DFT results

1. MgHgS2 (space group R-3m), +1% biaxial strain in the (0001) plane, other dimensions held: PET-OMAD-S+D3(BJ) (machine-learned potential) energy relative to the unstrained cell 1.238 meV/atom, mean in-plane stress, positive in tension 0.843 GPa
2. InAlCl6 (space group C2), +1% biaxial strain in the (001) plane, other dimensions held: rVV10 energy relative to the unstrained cell 1.102 meV/atom, mean in-plane stress, positive in tension 0.700 GPa
3. BiSc3SeTe5 (space group Cm), biaxial ε∥ = +1%, (100) plane: vdW-DF2 energy relative to the unstrained cell 1.370 meV/atom, mean in-plane stress, positive in tension 0.685 GPa
4. H3SBr (space group R3m), uniaxial [1-100] strain of +3%: rVV10 energy relative to the unstrained cell 0.910 meV/atom, uniaxial stress, positive in tension 0.694 GPa
5. tetragonal perovskite TiPbO3, +4.5% biaxial strain parallel to (110), zero out-of-plane strain: SCAN+rVV10 energy relative to the unstrained cell 33.85 meV/atom, mean in-plane stress, positive in tension 9.039 GPa
6. AlLaSeS (space group Pm), +1.6% biaxial strain parallel to (001), zero out-of-plane strain: LDA energy relative to the unstrained cell 5.916 meV/atom, mean in-plane stress, positive in tension 2.543 GPa
7. rock-salt MgSe (space group Fm-3m), -2% uniaxial strain along [111]: r²SCAN energy relative to the unstrained cell 3.058 meV/atom, uniaxial stress, positive in tension -2.370 GPa
8. chalcopyrite SnZnSb2, +3.6% biaxial strain parallel to (001), zero out-of-plane strain: AM05 energy relative to the unstrained cell 22.86 meV/atom, mean in-plane stress, positive in tension 3.059 GPa
9. MgHgZnCdTe4 (space group Cm), -3% biaxial strain in the (010) plane, other dimensions held: r²SCAN+D4+SOC energy relative to the unstrained cell 18.95 meV/atom, mean in-plane stress, positive in tension -3.257 GPa
10. iron rhodium cobalt silicide (FeRhCoSi) (space group F-43m), uniaxial [001] strain of -1%: MACE-MPA-0 (machine-learned potential) energy relative to the unstrained cell 0.343 meV/atom, uniaxial stress, positive in tension -0.924 GPa
11. rhombohedral TiBaO3 (space group R3m), biaxial ε∥ = +1%, (10-10) plane: rigid-ion Morse (force field) (remark: doubtful) energy relative to the unstrained cell 2.441 meV/atom, mean in-plane stress, positive in tension 3.018 GPa
12. zinc blende CdSe, uniaxial [110] strain of -3%: r²SCAN energy relative to the unstrained cell 3.662 meV/atom, uniaxial stress, positive in tension -1.357 GPa
13. iron silicide (FeSi2) (space group P4/mmm), biaxial ε∥ = -2.4%, (001) plane: PET-OMat-S (machine-learned potential) energy relative to the unstrained cell 18.01 meV/atom, mean in-plane stress, positive in tension -10.11 GPa
14. SrZn2F6 (space group C2/m), -1.2% biaxial strain in the (001) plane: vdW-DF-cx energy relative to the unstrained cell 1.182 meV/atom, mean in-plane stress, positive in tension -1.104 GPa
15. CdI2-type HfSe2, biaxial ε∥ = +1.5%, (0001) plane: LDA energy relative to the unstrained cell 3.895 meV/atom, mean in-plane stress, positive in tension 2.100 GPa
16. strontium osmium oxide (SrOs2O6) (space group P-31m), biaxial ε∥ = +1.5%, (0001) plane: GGA-PBEsol energy relative to the unstrained cell 5.395 meV/atom, mean in-plane stress, positive in tension 4.193 GPa
17. GeSi5N8 (space group F-43m), uniaxial [111] strain of -0.8%: GGA-PBEsol energy relative to the unstrained cell 1.189 meV/atom, uniaxial stress, positive in tension -5.591 GPa
18. CdKSbCl6 (space group P312), biaxial ε∥ = -3%, (0001) plane: r²SCAN energy relative to the unstrained cell 5.770 meV/atom, mean in-plane stress, positive in tension -0.974 GPa
19. CdGaSbSe (space group R3m), -3% biaxial strain in the (0001) plane, other dimensions held: PET-OMAD-S (machine-learned potential) energy relative to the unstrained cell 19.57 meV/atom, mean in-plane stress, positive in tension -3.962 GPa
20. AlGaNAs (space group P222_1), biaxial ε∥ = -2%, (010) plane: GGA-PBEsol energy relative to the unstrained cell 6.090 meV/atom, mean in-plane stress, positive in tension -3.045 GPa
21. rutile SnO2 (space group P4_2/mnm), +2% biaxial strain parallel to (100), zero out-of-plane strain: SevenNet-l3i5 (machine-learned potential) energy relative to the unstrained cell 12.43 meV/atom, mean in-plane stress, positive in tension 7.578 GPa
22. potassium tantalum oxide (KTaO3) (space group Pm-3m), uniaxial [001] strain of +1.2%: LAK energy relative to the unstrained cell 2.025 meV/atom, uniaxial stress, positive in tension 4.742 GPa
23. Rb2SeCl4IBr (space group I4mm), +2.4% biaxial strain parallel to (110), zero out-of-plane strain: GGA-PBEsol energy relative to the unstrained cell 2.868 meV/atom, mean in-plane stress, positive in tension 0.578 GPa
24. 1T-SnSe2 (space group P-3m1), uniaxial [11-20] strain of +4.5%: r²SCAN+rVV10 energy relative to the unstrained cell 14.39 meV/atom, uniaxial stress, positive in tension 3.721 GPa
25. magnesium zinc telluride (Mg3Zn2Te5) (space group I-4m2), +2.25% strain along [001], no Poisson relaxation: GGA-PBEsol energy relative to the unstrained cell 2.728 meV/atom, uniaxial stress, positive in tension 1.240 GPa
26. Nowotny–Juza ZnLiAs, uniaxial [110] strain of +2%: SCAN+rVV10 energy relative to the unstrained cell 2.303 meV/atom, uniaxial stress, positive in tension 2.260 GPa
27. PbSe2 (space group I4/mcm), +0.75% biaxial strain in the (001) plane: GGA-PBEsol energy relative to the unstrained cell 0.814 meV/atom, mean in-plane stress, positive in tension 0.662 GPa
28. actinium potassium selenide (AcKSe2) (space group R-3m), biaxial ε∥ = -1%, (0001) plane: r²SCAN+D3(BJ) energy relative to the unstrained cell 1.573 meV/atom, mean in-plane stress, positive in tension -0.750 GPa
29. intermetallic TaNiGa (space group F-43m), biaxial ε∥ = +2%, (001) plane: optB88-vdW energy relative to the unstrained cell 10.98 meV/atom, mean in-plane stress, positive in tension 5.501 GPa
30. HfSeH2 (space group R3m), biaxial ε∥ = -1.5%, (0001) plane: vdW-DF3-opt1 energy relative to the unstrained cell 5.429 meV/atom, mean in-plane stress, positive in tension -4.796 GPa
31. In5PAs4 (space group I-4m2), biaxial ε∥ = -1.2%, (001) plane: SevenNet-l3i5+D3(BJ) (machine-learned potential) energy relative to the unstrained cell 1.822 meV/atom, mean in-plane stress, positive in tension -0.883 GPa
32. ZrO2 (space group P42/nmc), +4.5% shear strain between [100] and [001]: SCAN energy relative to the unstrained cell 2.285 meV/atom, shear stress 1.332 GPa